Ge₂BiSb₃Te₈ in Pm, No. 6, 2D slab, 1 layer by LDA (remark: doubtful) → ionisation energy 5.14 eV
ScIn₂Cu₃O₆(010) surface in C2/m, No. 12, 9.8 Å film by PBEsol → ionisation energy 4.46 eV